Compound  Symmetry  Functional  Mean nearest-neighbour (NN) distance of tantalum for a coordination number of 11 [Å]
ordered Ta0.25Nb0.75P2  P1  DFT (r2SCAN)  2.759